Calculations on a film with its surfaces parallel to the (11-20) planes of TaWC2 (about 7 Å thick, with Nb for the outermost Ta) with HSE06 yield a calculated band gap of 0.00 eV. Calculations on a (10-11) slab of rhombohedral Rh2Ni3 (R-3m) (8.9 Å film) with HSE06 yield a magnetic moment of 0.86 μB/atom. With BEEF-vdW, we obtain for a (010) slab of monoclinic Sn6S2SeTe3 (C2/m) (6.4 Å film) a work function of 4.38 eV. With r2SCAN, we obtain for a (101) slab of tetragonal Ti5Sb3 (I4/mcm) (4.8 Å film) a mean distance to the nearest neighbour of 2.725 Å, a distance between the film's outermost nuclei of 3.218 Å and a shortest distance between two atoms of 2.599 Å. With r2SCAN, we obtain for Li substituting for Mg in Mg2Sc6O (Fm-3m) (1 in 8) a substitution energy of 0.86 eV. With PBEsol, we obtain for a (110) slab of orthorhombic CuBiSF2 (Cmcm) (3.7 Å film) an ionization potential of 5.66 eV. Calculations on the (10-10) surface of LaMn3Ge2 (P63/mmc) (7.0 Å film) with PBEsol (remark: doubtful) yield a calculated band gap of 0.00 eV. With mBEEF, we obtain for Mg2SSe (Pmn21) a volume of 24.3 Å³/atom.